Calculated properties

[ωB97X-D3(BJ)] the gas-phase ligand exchange RuF5 + BCl3 → RuClF4 + BCl2F: reacting Ru-F bond length in reactant 1 = 1.83 Å, Ru–F Mayer bond order in the first reactant (reacting bond) = 0.89, net charge on the Ru atom in reactant 1 by Hirshfeld partitioning = 1.02 e, internuclear distance of the reacting B–Cl bond in the second reactant = 1.74 Å, B–Cl Mayer bond order in the second reactant (reacting bond) = 1.33, Hirshfeld partial charge on the B atom of the second reactant = 0.16 e